Computed values

r²SCAN+rVV10 run on (Lu, F) co-doped anatase TiO2 (1 Lu_Ti + 1 F_O in 16 f.u.), unstressed, most stable arrangement identified, Pm space group (remark: not checked against measurements) finished: min(a, b, c) = 3.783 angstrom, second-longest unit-cell edge = 3.797 angstrom, largest unit cell length = 9.693 angstrom, formula-unit volume = 34.80 Å^3, greatest distance of any atom from its ideal site = 0.46 angstrom
r²SCAN+rVV10 run on (B, F)-codoped TiO2 in the α-PbO2 structure (1 B_Ti + 1 F_O in 16 f.u.), minimum-energy configuration among those examined, symmetry P1, at zero applied stress (remark: not checked against measurements; the α-PbO2-type cell's phonons weren't tested) finished: min(a, b, c) = 4.556 angstrom, second-longest unit-cell edge = 4.874 angstrom, largest unit cell length = 5.483 angstrom, formula-unit volume = 30.44 Å^3, greatest distance of any atom from its ideal site = 1.12 angstrom
r²SCAN+rVV10 run on α-PbO2-type TiO2 supercell of 16 formula units with 1 Ti replaced by In and another 1 by Ta, minimum-energy configuration among those examined, symmetry P1, at zero applied stress (remark: not checked against measurements; the α-PbO2-type cell's phonons weren't tested) finished: min(a, b, c) = 4.568 angstrom, second-longest unit-cell edge = 4.925 angstrom, largest unit cell length = 5.537 angstrom, formula-unit volume = 31.14 Å^3, greatest distance of any atom from its ideal site = 0.21 angstrom